Be3Li6Si2Ge [Imm2] | OFR2 (remark: doubtful) | CBM effective mass 0.43 m0